Calculated properties

wurtzite GaN (P63mc), interstitial Mo, charge +3, spin 3/2, about Cs symmetry, nucleus: Ga with 4 N at 1.82 to 2.21 Å, 1 Mo at 2.48 Å and 1 Ga at 2.62 Å, 2.48 Å from the atom with the most spin | r²SCAN on HSE06 geometries | quadrupole coupling eQVzz/h of ⁶⁹Ga: -59.9 MHz | net spin on the atom (in its Voronoi cell): 0.044 electrons